Simulation summary

Q: What does HSE06 give for Nb on Hf's site near the interface of amorphous HfO2 on amorphous SiO2 (0.2 Å into the amorphous HfO2 from interface 2, at a site bonded to 7 O) (remark: one site in one model; this method missed its lab check)?
A: The 93Nb isotropic hyperfine interaction at the main spin-bearing atom, charge state 0 is -404.8 MHz.